Within HSE, SrTa3Se6 (P63/mcm) is found to have a theoretical band gap including spin-orbit coupling of 0.00 eV.
Within r²SCAN, CaNiSn2 (P21/m) is found to have a theoretical band gap including spin-orbit coupling of 0.00 eV.
Within HSE, LaSnH (Cmcm) is found to have a theoretical band gap including spin-orbit coupling of 0.00 eV.
Within HSE, BiSb11 (Cm) is found to have a theoretical band gap including spin-orbit coupling of 0.00 eV.